Computed values

compound; symmetry; system; theory; remark; result
rock-salt PbSe; -; (001) surface plane, t_film = 18.6 Å; WC; doubtful: it includes the strain energy of another functional's geometry; γ_surf 0.23 J/m2
TiGeO₄; P4̄2₁m; (001) surface plane, t_film = 5.9 Å; PBEsol; -; γ_surf 1.08 J/m2
6H-SiC; P63mc; N substituting for C (site 2 of 3), 1 in 24; LDA; doubtful; "total spin magnetic moment of the cell 0.152 μ_B; highest spin moment of any atom 0.024 μ_B"
LiZn; Pm3̄m; (110) surface plane, t_film = 4.3 Å; PBE+D3; -; electronic density of states near the Fermi level (within about 0.2 eV) 0.556 states/eV per atom